Crystal & Space group & Case & Functional & Remark & Photon energy at which the absorption coefficient reaches 1 μm⁻¹ with spin-orbit coupling [eV] \\
\hline
α-PbF2 & Pnma & gap: HSE06, wavelength: 589, thickness: 500 & PBE with spin-orbit coupling, by independent particles and with the shift to HSE06's gap, where absorption reaches 1 per μm & by direct transitions alone, 0.32 eV above the indirect gap & 5.52 \\
Cs$_2$KBiBr$_6$ & I4/m & gap: HSE06, wavelength: 805, thickness: 500 & PBE with spin-orbit coupling, by independent particles and with the shift to HSE06's gap, where absorption reaches 1 per μm & - & 3.50 \\
Cs$_3$Ag$_3$Bi$_2$ & R$\bar{3}$m & gap: HSE06, wavelength: 589, thickness: 500 & PBE with spin-orbit coupling, by independent particles and with the shift to HSE06's gap, where absorption reaches 1 per μm & by direct transitions alone, 0.36 eV above the indirect gap & 1.75 \\